First-principles data

substitutional S on the Sc site at the Σ5 (310)[001] symmetric tilt grain boundary in L1₂-ordered Al<sub>3</sub>Sc (most favorable segregation site, 1 solute per 1.06 nm²) was studied in r²SCAN, where its r<sub>min</sub>(S–Al) measured from the solute equals 2.37 Å, its r<sub>min</sub>(S–Sc) measured from the solute equals 2.57 Å, its q<sub>Bader</sub> of the S solute equals -1.88 e and its Voronoi cell volume of the S solute equals 17.4 Å^3.